Calculated properties

[r2SCAN-D4//ωB97X-D3(BJ)] gas-phase abstraction reaction of VCl4 with CH3 to give VCl3 and CH3Cl (remark: the same calculation in ωB97M-V missed its lab check on activation energies; the saddle lies below the separated products): ΔH‡(298 K) relative to separated reactants on the triplet surface = -7.0 kJ/mol
[CCSD(T)//ωB97X-D3(BJ)] VOCl3 + SiHCl3 → VO(SiCl3)Cl2 + HCl (silylation, gas phase) (remark: not checked against measurements; its basis overbinds saddles with such heavy atoms, so the barrier is probably too low): enthalpy of the singlet transition state relative to the separated reactants at 298 K = 169.7 kJ/mol